Calculated properties

With DFT-r2SCAN, we obtain for intermetallic Ba2Mg15Al2 (R-3m, rhombohedral) an electrons per atom (filled shells, Ba 5p) of 6.0, a band centre from the Fermi level (filled shells, Ba 5p) of -13.74 eV, an electrons per atom (filled shells, Al 3p) of 3.3 and a band centre from the Fermi level (filled shells, Al 3p) of -2.30 eV.
Calculations on Rb5GaCl6 (rubidium gallium chloride) (C2/m, monoclinic) with r²SCAN+rVV10 yield an electrons per atom (filled shells, Rb 4p) of 6.0, a band centre from the valence band top (filled shells, Rb 4p) of -9.28 eV, an electrons per atom (filled shells, Ga 4s) of 1.9, a band centre from the valence band top (filled shells, Ga 4s) of -2.43 eV, an electrons per atom (filled shells, Ga 4p) of 0.8 and an electrons per atom (filled shells, Cl 3p) of 5.7.
Calculations on Mg4GeSe6 (Cc, monoclinic) with r²SCAN+rVV10 yield an electrons per atom (filled shells, Ge 4s) of 1.2, a band centre from the valence band top (filled shells, Ge 4s) of -9.60 eV, an electrons per atom (filled shells, Ge 4p) of 2.4, an electrons per atom (filled shells, Se 4p) of 5.1 and a band centre from the valence band top (filled shells, Se 4p) of -2.03 eV.
Calculations on intermetallic SrYSn6 (P4/mmm, tetragonal) with DFT-r2SCAN yield an electrons per atom (filled shells, Y 4d) of 2.2, a band centre from the Fermi level (filled shells, Y 4d) of -2.84 eV, an electrons per atom (filled shells, Sn 5s) of 1.6, a band centre from the Fermi level (filled shells, Sn 5s) of -7.06 eV, an electrons per atom (filled shells, Sn 5p) of 2.6 and a band centre from the Fermi level (filled shells, Sn 5p) of -2.96 eV.
Calculations on TaTe2Cl6 (P-1) with r²SCAN+rVV10 yield an electrons per atom (filled shells, Ta 5d) of 3.2, an electrons per atom (filled shells, Te 5s) of 1.9, a band centre from the valence band top (filled shells, Te 5s) of -10.63 eV, an electrons per atom (filled shells, Te 5p) of 3.7, a band centre from the valence band top (filled shells, Te 5p) of -2.38 eV and an electrons per atom (filled shells, Cl 3p) of 5.4.
With DFT-r2SCAN, we obtain for EuNi12B6 (europium nickel boride) (R-3m, rhombohedral) an electrons per atom (filled shells, Eu 5d) of 1.8, a band centre from the Fermi level (filled shells, Eu 5d) of -3.77 eV, an electrons per atom (filled shells, Eu 4f) of 6.8, a band centre from the Fermi level (filled shells, Eu 4f) of -0.29 eV, an electrons per atom (filled shells, Ni 3d) of 8.8 and a band centre from the Fermi level (filled shells, Ni 3d) of -2.46 eV.
With r²SCAN+rVV10, we obtain for Rb3Ac3ThSe8 (R-3m) an electrons per atom (filled shells, Th 5f) of 0.6, a band centre from the valence band top (filled shells, Th 5f) of -0.42 eV, an electrons per atom (filled shells, Se 4p) of 4.8 and a band centre from the valence band top (filled shells, Se 4p) of -0.91 eV.
Calculations on TlCuScSe3 (P21/m) with r²SCAN+rVV10 yield an electrons per atom (filled shells, Tl 6s) of 1.9, a band centre from the Fermi level (filled shells, Tl 6s) of -4.32 eV, an electrons per atom (filled shells, Tl 6p) of 1.0, an electrons per atom (filled shells, Cu 3d) of 9.6, a band centre from the Fermi level (filled shells, Cu 3d) of -2.45 eV and an electrons per atom (filled shells, Sc 3d) of 1.7.
With DFT-r2SCAN, we obtain for LaCu2Sn2 (P4/nmm) an electrons per atom (filled shells, Sn 5s) of 1.4, a band centre from the Fermi level (filled shells, Sn 5s) of -7.59 eV, an electrons per atom (filled shells, Sn 5p) of 3.0 and a band centre from the Fermi level (filled shells, Sn 5p) of -2.85 eV.
With r²SCAN+U, we obtain for Ba3U2VO9 (barium uranium vanadium oxide) (P-3m1, trigonal) an electrons per atom (filled shells, V 3d) of 3.4, a band centre from the valence band top (filled shells, V 3d) of -1.22 eV, an electrons per atom (filled shells, O 2p) of 4.8 and a band centre from the valence band top (filled shells, O 2p) of -4.65 eV.
Calculations on Al2C (aluminum carbide) (P-3m1, trigonal) with DFT-r2SCAN yield an electrons per atom (filled shells, Al 3p) of 1.7, an electrons per atom (filled shells, C 2p) of 3.9 and a band centre from the Fermi level (filled shells, C 2p) of -3.86 eV.
Calculations on intermetallic Yb2CdPb (Fm-3m, cubic) with DFT-r2SCAN yield an electrons per atom (filled shells, Pb 6s) of 1.4, a band centre from the Fermi level (filled shells, Pb 6s) of -9.15 eV, an electrons per atom (filled shells, Pb 6p) of 3.0 and a band centre from the Fermi level (filled shells, Pb 6p) of -2.31 eV.